Computed values

With HSE06@PBE, we obtain for diamond cubic elemental silicon [Fd-3m] a calculated bandgap energy of 1.13 eV. Experimentally, it has a band gap of 1.11 eV (cubic). With SevenNet-0 (machine-learned potential), we obtain for HfTa3O8 [R-3] (at 3 GPa) an average volume per atom of 11.1 A^3/atom.